| Crystal | Symmetry | Case | Theory | Remark | Work function [eV] |
|---|---|---|---|---|---|
| Y$_{2}$BiTe(11$\bar{2}$0) slab | R$\bar{3}$m | slab thickness = 6.6 Å | r2SCAN+D3(BJ)-ATM+SOC | - | 3.34 |
| IrCo$_{2}$Al$_{4}$(0001) slab | R$\bar{3}$m | slab thickness = 19.4 Å | DFT-r2SCAN | - | 4.60 |
| Sb2SSeTe | - | Ge_Sb (site 4 of 6) in a sheet, 1 out of 18 | DFT (LDA) | doubtful: the cells may differ in a second way, such as a distortion that only some of them made, so their differences needn't come from the stated change | 5.55 |
| NbV$_{2}$Mo(110) slab | P4/mmm | slab thickness = 4.3 Å | DFT-HSE06 | - | 4.55 |
| Ni6Zn2Ge | P-62m | (10-10) surface, 11.7 Å film | DFT-r2SCAN | - | 4.83 |
| PtAgO2 | P2/m | (001) surface, 19.5 Å film | mTASK | - | 5.14 |
| Nb$_{6}$CN$_{2}$(10$\bar{1}$0) slab | P$\bar{3}$1m | slab thickness = 13.8 Å | DFT-PBEsol | - | 3.65 |
| RuCo3 | P-6m2 | (11-20) surface, 6.4 Å film | DFT-HSE06 | doubtful | 4.41 |
| Hf2MoPd | Fm-3m | (110) surface, 4.6 Å film | DFT-PBEsol | - | 4.20 |
| Pd8ZnIn2 | C2/m | (110) surface, 11.7 Å film | WC | - | 4.41 |
| CoAlCl$_{6}$ | - | Zn$_\text{Co}$ in a sheet, site fraction 1/4 | DFT-r2SCAN | - | 7.85 |
| NbAu$_{2}$(001) slab | Cmcm | slab thickness = 9.6 Å | DFT-PBEsol | doubtful: the cells may differ in a second way, such as a distortion that only some of them made, so their differences needn't come from the stated change | 4.95 |
| Ta$_{2}$VO$_{6}$(11$\bar{2}$0) slab | P$\bar{3}$1m | slab thickness = 5.2 Å | DFT-r2SCAN | - | 4.54 |
| SrAu$_{2}$Al$_{2}$(100) slab | I4/mmm | slab thickness = 8.6 Å | v2-sregTM | - | 3.75 |
| IrNi3CuAl5 | P4mm | (110) surface, 6.2 Å film | DFT-PBEsol | - | 4.83 |
| TiTaMoIr | F-43m | (110) surface, 8.9 Å film | DFT-HSE06 | - | 4.66 |
| Rb$_{2}$NbF$_{2}$Br$_{4}$(110) slab | C2/m | slab thickness = 5.9 Å | DFT-r2SCAN | doubtful: a missing or small moment may come from starting with too little spin, or none | 4.22 |
| CoPdZn$_{2}$(110) slab | P4/mmm | slab thickness = 8.2 Å | GAM | - | 4.24 |
| LaZn$_{4}$(100) slab | Cmcm | slab thickness = 12.5 Å | HISS | - | 3.73 |
| Co$_{2}$NiAl(100) slab | I$\bar{4}$m2 | slab thickness = 3.6 Å | PBEsol+SOC | - | 4.65 |
| NiCu$_{8}$Ga$_{6}$(0001) slab | R$\bar{3}$ | slab thickness = 9.9 Å | DFT-PBEsol | - | 4.27 |
| Y$_{6}$BSe$_{3}$S$_{2}$(010) slab | C2/m | slab thickness = 17.6 Å | DFT-HSE06 | - | 2.37 |
| SrCaAu$_{2}$Sn$_{2}$(11$\bar{2}$0) slab | P$\bar{3}$m1 | slab thickness = 7.2 Å | DFT-r2SCAN | - | 3.80 |
| HfCuZn(11$\bar{2}$0) slab | P$\bar{6}$m2 | slab thickness = 8.6 Å | TASK | - | 4.24 |